HSE06 on r2SCAN geometries gives an In atom (with a share of the trapped electrons; neighbours O at 2.12, 2.14, 2.14, 2.15 and 2.40 Å; nearest metal Ga at 2.68 Å; 2.22 Å from the defect) at an O vacancy (charge 0; the missing O was bonded to 1 In and 2 Ga; nearest metals Ga at 1.2 Å, In at 2.2 Å, Ga at 2.6 Å, Ga at 2.8 Å and Ga at 3.5 Å) in amorphous ternary oxide containing indium and gallium in a mole ratio of 1 to 2 (remark: such values missed their lab check, which had only other elements; a learned potential made the glass) a C_Q (e²qQ/h) of ¹¹⁵In of 203 MHz and an EFG tensor asymmetry of 0.47.

DD-PBE0 on HSE06 geometries predicts that Ge on Zr's site next to Sr on Zr's site in monoclinic ZrO2 (space group P21/c) (charge -1, spin 1/2, about C1 symmetry, nucleus: O with 3 Zr at 2.05 to 2.18 Å, 2.72 Å from the atom with the most spin) (remark: this charge is never the stable one; the sign means little, as η is near 1) has an oxygen-17 quadrupole coupling constant (QCC) of -0.64 MHz.

r2SCAN molecular dynamics predicts that one impact of a neutral 25 eV F atom on clean Si(100) (p(2×2), buckled dimers) (incident along the normal, on a line that passes 1.79 Å from Si at the top and 0.84 Å from Si 1.4 Å below the top, slab at 0 K) (remark: one trajectory, not a mean) has a max. F depth relative to the highest host atom (positive below, negative above) of 5.54 angstrom, a distance of closest approach between the projectile and any Si atom of 1.22 angstrom and a maximum recoil energy Er,max of Si slab atoms of 8.32 eV.

HSE06 on r2SCAN geometries predicts that an O atom (bonded to 1 In and 3 Zn; 2.90 Å from the defect) (the lower in coupling of 2 such) at an O vacancy holding two H (charge +2; as one H on metal and a hydroxyl; the missing O was bonded to 1 In and 3 Zn; nearest metals Zn at 1.9 Å, Zn at 2.0 Å, In at 2.2 Å, Zn at 2.2 Å and Zn at 2.8 Å) in amorphous ternary oxide containing indium and zinc in a mole ratio of 1 to 2 (remark: such values missed their lab check; a learned potential made the glass; the sign means little, as η is near 1) has a ¹⁷O quadrupole coupling constant (C_Q) of -1.61 MHz.

r2SCAN+rVV10//rev-vdW-DF2 predicts that Si3H8 adsorbed on Co/Si-terminated CoSi(100) precovered with 3.2 Me-amd per nm² (1.56 nm² cell, Me-amd: N,N'-dimethylacetamidinate) (remark: the same calculation in rev-vdW-DF2 missed its lab check on clean surfaces; it may split as it lands; the layer has a lower arrangement that the search missed; the slab's lower magnetic state isn't used) has an adsorption energy E_ads (negative = bound) of -1.06 eV.

r2SCAN on r2SCAN+rVV10 geometries gives a surface Ga atom (bonded to 3 N, and to Cl of the adsorbate; 0.1 Å below the adsorbate-free surface's top heavy atom; Ga-N 1.84 to 1.95 Å, Ga-adsorbate Cl 2.34 Å; one of 2 alike) beside intact adsorbed TaCl5 on clean (10-10) surface of GaN (coverage 1.01 per nm²) (remark: partly dissociated, with a bond stretched by over 18%) a ground-state Bader charge of Ga of 1.59 e and a Bader charge on Ga in the core-hole state, including the charge of the hole of 1.89 e.

B3LYP-D4/C-PCM predicts that aqueous HCl etching of the Ge-O bond in a Ge(GeH3)3-OGeH3 cluster modelling native germanium oxide (3 further explicit waters, etchant at 1 mol/L, its parts already together, associative path) (remark: this method missed its lab check; rough, as its top isn't a saddle) has a G(top) − G(bottom) at 25 °C for the two points that set the ωB97M-V barrier of 23.4 kJ mol⁻¹.

PBEsol predicts that the band of the C-H stretch of CH bonded to two C and Ru (5 modes per cell) at the reacting site before the step O-Ru(C5H5)* + H2O → O-Ru(OH)* + CpH (earlier: RuCp2 binds at O-H and loses Cp as CpH) on hydroxylated α-cristobalite SiO2(101) (single silanols, 4.9 OH/nm²) (1.6 nm² cell) (remark: such values missed their lab check in r2SCAN+rVV10) has an ω_harm (intensity-weighted mean) of 3128 1/cm.